Simulation summary

With DFT-r2SCAN, we obtain for orthorhombic MgCaBaTe3 in Pnma a V/N of 35.1 Å³ per atom.